Simulation summary

## hexagonal Mn<sub>3</sub>N [P6<sub>3</sub>22], (20-21) surface
r2SCAN results
surface energy: 1.63 J/m²

## tetragonal Al<sub>2</sub>CS [I-42d]
DD-r2SCANH results
calculated band gap: 3.00 eV

## orthorhombic CoCs<sub>3</sub>I<sub>5</sub> [Pnma]
r2SCAN+U+rVV10 results
largest atomic moment: 2.58 μB
magnetisation: 0.00 T
lead of parallel spins over the best other order: -1 meV per magnetic atom

## tetragonal MnCd<sub>2</sub>Te<sub>3</sub> [I-4m2]
HSEsol results
largest atomic moment: 4.47 μB
magnetisation: 0.00 T

## trigonal LaNa<sub>3</sub>O<sub>3</sub> [P-31m], (0001) surface
r2SCAN results
ionization potential: 3.21 eV

## monoclinic SrTeO<sub>3</sub> [P2<sub>1</sub>/m]
HSE06 results
calculated band gap: 3.08 eV

## cubic Al<sub>2</sub>Ni<sub>6</sub>Y<sub>3</sub> [Im-3m]
PBEsol+DMFT at 600 K with a fixed double counting results
magnetic ions' share of the states at the poorer edge of the gap by DMFT, taken as 0 if there is no gap or a wide band sets it: 0.00 %

## K2CuP [Cmcm]
r2SCANh results
volume: 26.0 Å³ per atom

## Mg6MnO8 [Fm-3m]
r2SCAN+U results
volume: 9.8 Å³ per atom

## cubic VTi<sub>3</sub>C<sub>4</sub> [Pm-3m]
r2SCAN results
bulk modulus: 277 GPa

## tetragonal Ni<sub>9</sub>NbSc<sub>2</sub> [P4/mmm], (100) surface
r2SCAN results
surface energy: 2.38 J/m²

## monoclinic Fe<sub>4</sub>Mn<sub>2</sub>BaO<sub>11</sub> [Cc]
r2SCAN+U results
calculated band gap: 1.44 eV